Simulation summary

4H-SiC, defect pair of a F atom occupying a C lattice site and a C vacancy defect (FC–VC), 4H structure, complex on a C k-site and a second C k-site, net charge +2, spin state S = 1/2, approximate point group C1 by PBEsol on HSE06 geometries -> spin population summed over all C atoms 0.36 electrons, spin population summed over all F atoms 0.00 electrons, spin population summed over all Si atoms 0.64 electrons